At the PET-MAD-S 1.6 (machine-learned potential) level, InSe (indium monoselenide) (#139) (remark: doubtful: it includes the strain energy of another functional's geometry) shows a relative total energy (R3m phase taken as zero) of 73.80 meV/atom.
At the BEEF-vdW level, Zn2SSe (#156) shows a relative total energy (R3m phase taken as zero) of 4.47 meV/atom.
According to optB88-vdW, GeTe (germanium telluride) (#166) (remark: doubtful: it includes the strain energy of another functional's geometry) has a relative total energy (R3m phase taken as zero) of 26.86 meV/atom.
At the r2SCAN level, wurtzite germanium carbide (#186) shows a relative total energy (R3m phase taken as zero) of 4.33 meV/atom.